{"formula": "diffusion of a vacant Ta site along the (10-13) twin boundary in TaN of WC type", "xc": "RPBE", "remark": "not checked against measurements", "segregation energy from the same defect in bulk TaN (negative if bound) [eV]": -1.06}